First-principles data

hexagonal Ir3 V1 in P63/mmc by HSE → near-Fermi-level density of states (DOS, window half-width ≈ 0.4 eV) 0.320 states/eV per atom, GH 216.2 GPa, Hill-averaged Young's modulus 543.4 GPa, elastic stiffness c11 693.4 GPa, elastic stiffness c12 212.8 GPa, elastic stiffness c13 197.9 GPa
K2IrCl2Br4 in C2/m by GGA-PBEsol → E_f -1.13 eV per atom
Pt5Ni2Si in Pbam, neutral Pt vacancy (next to 4 Ni, 7 Pt and 1 Si), 32-atom cell by GGA-PBEsol → near-Fermi-level density of states (DOS, window half-width ≈ 0.4 eV) 1.107 states/eV per atom, degree of spin polarisation around EF -17.98 %, total magnetic moment per cell 4.867 μB, maximum site-projected spin moment 0.438 μB
tetragonal Ga1 Mo1 Ti1 in I4mm, Zn(Ga), substitution level 1/9 by SevenNet-l3i5 (machine-learned potential) (remark: doubtful: it relaxed to a cell whose proportions differ from the given one's by over 8%) → ΔE_sub 0.57 eV
tetragonal Nb2 Te1 in P4/nmm, S(Te), substitution level 1/8 by HSE06+D3(BJ) → near-Fermi-level density of states (DOS, window half-width ≈ 0.4 eV) 0.454 states/eV per atom
O3-CoO2, freestanding sheet, thickness of 2 layers by HSE06+D3(BJ) → VBM depth below vacuum 9.46 eV
Re2WNi12 in I4/m by HSE → theoretical energy band gap 0.00 eV
UCo2Ge2 in I4/mmm, Ni substituting for Co, 1 in 10 by LDA → near-Fermi-level density of states (DOS, window half-width ≈ 0.4 eV) 1.816 states/eV per atom, degree of spin polarisation around EF 50.68 %, total magnetic moment per cell 13.37 μB, maximum site-projected spin moment 1.506 μB
tetragonal Cr1 Ge1 O4 (110) surface in I41md, d_slab = 8.8 Å by HSE03 → magnetic moment per atom 0.33 μ_B/atom
tetragonal Cr1 Ru1 Ta6 in I4/mmm by GGA-PBEsol → elastic stiffness c33 337.5 GPa, elastic stiffness c44 95.47 GPa, Poisson's ratio νH in the Hill approximation 0.324, polycrystalline P-wave velocity 4.747 km s⁻¹, polycrystalline shear wave velocity 2.422 km s⁻¹, θD from the mean sound velocity 318.9 K
Hg5Zn2Se7 in P1, S substituting for Se (site 2 of 4), 1 in 14 by GGA-PBEsol → ΔE_sub -0.04 eV
Sc2CoNiGa10 in P4/mmm, neutral Ga-on-Sc antisite, 28-atom cell, from the pure elements by PET-OMAD-S (machine-learned potential) → E_f 2.91 eV
tetragonal Ag8 Ni1 (110) surface in I4/mmm, d_slab = 12.0 Å by EAM (force field) → surface energy per unit area 0.95 J/m^2
rhombohedral Mn1 O6 Ti2 Zn1 in R3, Cd(Zn), substitution level 1/4 by HSE → theoretical largest eigenvalue gap in the neighborhood of the Fermi level 3.245 eV, theoretical energy separation between the highest filled and lowest empty states 3.245 eV, total magnetic moment per cell 20 μB, maximum site-projected spin moment 4.343 μB
Ta3MoGa2C2 in P3m1 by r²SCAN → E_f -0.49 eV per atom
cubic Mn1 Se8 Ti4 (001) surface in F-43m, d_slab = 15.5 Å by GGA-PBEsol → vacuum work function 4.92 eV
B2 PdAl in Pm-3m, Co(Al), substitution level 1/16 by PET-OMat-S (machine-learned potential) → ΔE_sub 1.71 eV
tetragonal Ga3 Pd2 Sc6 Sn1 in I4mm by SevenNet-l3i5 (machine-learned potential) → V/N 19.7 Å³ per atom
orthorhombic Se1 Si1 in Cmc21, freestanding sheet, 1 ML by rVV10 → electron affinity (EA) 4.18 eV
Ni3Bi2Se2 in I213, neutral Se vacancy, 28-atom cell by r²SCAN → near-Fermi-level density of states (DOS, window half-width ≈ 0.4 eV) 0.396 states/eV per atom
tetragonal Al5 Mg1 Pt1 in P4/mmm, neutral Mg(Pt), 28-atom simulation cell by optB88-vdW → near-Fermi-level density of states (DOS, window half-width ≈ 0.4 eV) 0.350 states/eV per atom
L21 Co2FeAl, Sn(Co), substitution level 1/16 by HSE → near-Fermi-level density of states (DOS, window half-width ≈ 0.4 eV) 0.147 states/eV per atom, degree of spin polarisation around EF 57.25 %, total magnetic moment per cell 45 μB, maximum site-projected spin moment 3.285 μB
orthorhombic Hf1 Ni6 Pt6 Ti3 in Fmm2 by GGA-PBEsol → E_mix (ref. Ti2Pt3Ni3 and Hf2Pt3Ni3, both Pmmm) 6.157 meV/atom
orthorhombic Ba2 Ca1 Zn11 in Immm by GGA-PBEsol → highest phonon frequency at q = 0 for the cell used in the calculation 209.8 cm⁻¹, Poisson's ratio νH in the Hill approximation 0.296, polycrystalline P-wave velocity 3.486 km s⁻¹, polycrystalline shear wave velocity 1.875 km s⁻¹, θD from the mean sound velocity 226.0 K